hafnium diboride (HfB<sub>2</sub>) [P6/mmm], shear displacement by [0001] across the (11-20) plane, interplanar spacing 1.57 Å at the slip plane; PBEsol on r2SCAN geometries (remark: not checked against measurements); unstable stacking-fault energy, also relaxed sideways: 3701 mJ/m²
clean Al-terminated CuAl(001) surface (C2/m), cut with its top layer 0.22 Å above the next (Al) layer, termination variant 1, 146 Å² surface cell, cell with β = 125°; r²SCAN (remark: the bare face reconstructs in this cell); first-to-second-layer spacing relaxation, Δd<sub>12</sub> (contraction negative): -98.5 %
alpha-quartz silicon dioxide, substitutional N impurity at the O site adjacent to a substitutional N impurity at the O site (N<sub>O</sub>–N<sub>O</sub>), charge +1, spin 1/2, about C1 symmetry, nucleus: O with 2 Si at 1.59 to 1.64 Å, 3.59 Å from the atom with the most spin; r2SCAN on HSE06 geometries; ¹⁷O quadrupole coupling constant: -5.32 MHz; atomic spin population (Voronoi partitioning): 0.014 electrons
Ge on B's site in free-standing monolayer h-BN; r2SCAN+rVV10 (remark: the conduction band edge is a weakly bound state; such values missed their lab check); charge-state transition level (+1/0) under the CBM: 4.94 eV; charge-state transition level (0/-1) under the CBM: 2.44 eV
otherwise H-covered 4H-SiC(11-20), reaction SiF4(g) → SiF3* + F* (dissociative adsorption; SiF3 goes to the C atom and F to the Si atom) at two bonded surface atoms (bare Si and bare C), 1.07 nm² cell; r2SCAN+rVV10; q<sub>B</sub>(reacting C, TS): -2.78 e; q<sub>B</sub>(reacting F, TS): -0.91 e
reaction Rh(CH2CHCH2)3(g) + 3/4 CH3OH(g) → Rh(s) + 3 CH3CHCH2(g) + 3/4 CO(g); CCSD(T) with measured sublimation enthalpies; enthalpy change of the reaction at 298 K: -1.25 eV
polar orthorhombic (Pca21) Hf0.5Zr0.5O2 with Sn on 6.25% of the cation sites, (001) film at +2% biaxial strain, one quasi-random Hf15Zr15Sn2O64 cell; r2SCAN+rVV10; calculated density: 7.976 g/cm3; effective frequency of the polar phonons: 285 cm^-1
hydroxylated (0001) surface of wurtzite ZnO with 5.6 bridging OH groups per nm², surface O atom (bonded to H and Zn, and to Zn of the adsorbate; donating an H bond to O; 0.5 Å above the adsorbate-free surface's top heavy atom) beside the adsorbed product of the step O-ZnEt* + H2O → O-Zn(OH)* + C2H6 (earlier: ZnEt2 binds at O-H and loses Et as C2H6), adsorbate coverage of 0.92 per nm²; PBEsol ΔSCF on r2SCAN+rVV10 geometries (remark: its lab check passed, but had no case like this; the slab has an unscreened polarization field; the slab's own field lowers the top's lines by roughly 0.2 eV against the substrate's; the product may have lower forms); O 1s XPS binding energy referred to the vacuum level of the surface before adsorption and calibrated to a single measured peak: 534.23 eV; O 1s CLS relative to the substrate component: 0.70 eV
amorphous In-Ga-Zn oxide (In:Ga:Zn = 4:2:3), Ga atom (bonded to 4 O; 2.83 Å from the defect) at interstitial H (charge -1; as H on metal; nearest metals Ga at 1.8 Å, In at 1.8 Å, Zn at 2.5 Å, In at 2.8 Å and Ga at 2.8 Å); r²SCAN (remark: such values missed their lab check; a learned potential made the glass; usually not the lowest form at this charge); gallium-71 quadrupolar coupling C_Q: 14.5 MHz; EFG asymmetry parameter η: 0.81
aqueous etching reaction in which HF acts with H<sub>3</sub>PO<sub>4</sub> to split the Si–N bond of Si(NH<sub>2</sub>)<sub>2</sub>(OH)-NHSiH<sub>3</sub> (a model cluster for Si3N4), explicit solvation by 3 extra waters, 1 molar etchant in preassociated form, associative channel; PBE0-D3(BJ)/SMD//B3LYP-D4 (remark: this method missed its lab check); ΔG of the reactant complex vs. separated reactants (25 °C): -7.3 kJ mol⁻¹; ΔG of the first intermediate (adduct) vs. separated reactants at 25 °C: -79.8 kJ mol⁻¹; free energy of the second transition state (formation of the Si–O bond) relative to the isolated reactants at 25 °C: -46.3 kJ mol⁻¹; relative free energy at 25 °C of the adduct formed as the second intermediate, with the sum of the isolated reactants set to zero: -61.8 kJ mol⁻¹; Gibbs energy ΔG at 25 °C of the third intermediate (an adduct) referenced to infinitely separated reactants: -101.3 kJ mol⁻¹; TS4 Gibbs energy ΔG referenced to the separate reactants at 25 °C (Si–N bond rupture): -75.6 kJ mol⁻¹
amorphous In-Ga oxide (In:Ga = 1:2), O atom (neighbours Ga at 1.85 Å (which has 4 O), Ga at 1.98 Å (5 O), In at 2.13 Å (5 O); 3.13 Å from the defect) at an O vacancy (charge 0; the missing O was bonded to 4 In; nearest metals In at 1.9 Å, In at 2.1 Å, In at 2.2 Å, Ga at 3.3 Å and In at 3.6 Å); r²SCAN (remark: not checked against measurements; a learned potential made the glass; with the core hole its sign may differ); O 1s binding energy shift in the initial-state approximation, relative to the O mean in the pristine film: -0.14 eV; initial-state O 1s core-level shift (CLS) from the same atom's binding energy in the pristine structure: -0.47 eV
polar orthorhombic (Pca21) Hf0.5Zr0.5O2 with La on 6.25% of the cation sites and P on 6.25% of the cation sites, stress-free, one quasi-random Hf14Zr14La2P2O64 cell, single domain, axis 1 the long one and 3 along the polarization as counted from fluorite; HSE06 (remark: not checked against measurements; the polar phase is strongly distorted; a more distorted form of the stress-free polar phase is lower); e<sub>31</sub>: 2.02 C m⁻²; e<sub>32</sub>: -3.28 C m⁻²; e<sub>15</sub>: 0.12 C m⁻²; e<sub>24</sub>: 0.26 C m⁻²
purple gold (AuAl<sub>2</sub>) [Fm-3m], V_Al–N complex; r²SCAN (remark: not checked against measurements); log10 of the vacancy concentration per host atom required to trap 50% of the N at 100 °C: -18.0; log10 of the vacancy concentration per host atom required to trap 50% of the N at 400 °C: -9.9; log10 of the vacancy concentration per host atom required to trap 50% of the N at 800 °C: -6.1
short-circuited metal-insulator-metal stack (metal: Pt(111), insulator: wurtzite AlN(0001)), 10 cation layers, fcc platinum pseudomorphic to the film, single ferroelectric domain, abrupt junctions; TASK on r2SCAN+rVV10 geometries (remark: the same calculation in r2SCAN+rVV10 missed its lab check; an electrode reconstructed; includes any change in the interface's bonding); Δφ<sub>Bn</sub> on switching P from pointing toward the electrode to pointing away from it: -0.06 eV
formation of surface-bound Al(N(CH<sub>3</sub>)<sub>2</sub>) and N(CH<sub>3</sub>)<sub>2</sub> fragments from adsorbed Al(N(CH<sub>3</sub>)<sub>2</sub>)2 on the (110) face of IrAl terminated by aluminum and iridium; harmonic transition-state theory on optB88-vdW//rev-vdW-DF2 (remark: the same calculation in rev-vdW-DF2 missed its lab check on barriers); log10 of the forward rate constant in s⁻¹ at 200 °C: 3.1; log10 of the forward rate constant in s⁻¹ at 300 °C: 5.1; log10 of the forward rate constant in s⁻¹ at 400 °C: 6.4; 300 °C reverse rate constant per site at unit coverages, log10(k/s⁻¹): 9.3
gaseous Pd(hfac)2⁻, doublet, anion of: bis(hexafluoroacetylacetonato)palladium; ωB97X-D3(BJ); net Hirshfeld charge on the Pd atom: 0.52 e; Hirshfeld charge on each hexafluoroacetylacetonato ligand: -0.76 e; spin population (Hirshfeld) of the palladium atom: 0.83; Hirshfeld spin population on each hexafluoroacetylacetonato ligand: 0.09